GaF3(01-12) at its fivefold site, reaction GaBr2* + F* → Ga vacancy + GaFBr2(g) at a top Ga atom (originally bonded to 5 F), 2.01 nm² cell; rev-vdW-DF2//r2SCAN+rVV10 (remark: not checked against measurements; a state may be metastable); etch product desorption energy 2.79 eV